Calculated properties

phonons alone in PBEsol, at 300 K predicts that H1 Sr1 (#164) has an electron mean free path λ (300 K) of 10.4 nm.